Computed values

We ran PBEsol on Hf$_{3}$TaTi$_{4}$Si$_{8}$ in Pm and found that its average volume per atom is 15 Å³/atom.
We ran r2SCAN on Hf2TiCN2 in Imm2 (+2.25% biaxial strain in the (001) plane) and found that its computed energy band gap is 0.0 eV.
When AgCuAuSn in F$\bar{4}$3m is calculated with MACE-MPA-0 (machine-learned potential), the C$_{11}$ is 78.29 GPa, the C$_{12}$ is 94.33 GPa and the C$_{44}$ is 16.55 GPa.
We ran PBE on Mg$_{2}$SnSiO$_{6}$ in R3 ((10$\bar{1}$0) in-plane biaxial strain of +1.5%) and found that its length of lattice vector c is 13.99 angstrom, its D$_{calc}$ is 4.604 g cm⁻³, its average nearest-neighbor distance ⟨d$_{NN}$⟩ is 1.903 angstrom, its shortest Mg nearest-neighbour distance is 2.024 angstrom, its maximum first-shell bond length around magnesium is 2.323 angstrom and its lattice strain perpendicular to the (10$\bar{1}$0) planes is -0.862 %.